Simulation summary

r2SCAN+U predicts that A-site-ordered perovskite NdCu3Fe4O12 (temperature: 900) has a relative weight of four-phonon processes in the scattering of heat-conducting phonons at 900 K (r2SCAN+U Boltzmann transport) of 13.0 %.